cubic Y₃ScAg₄ intermetallic (Im-3m)
functional: LDA
remark: doubtful: it includes the strain energy of another functional's geometry
energy of mixing from YAg and ScAg in the Pm-3m structure: 18.34 meV/atom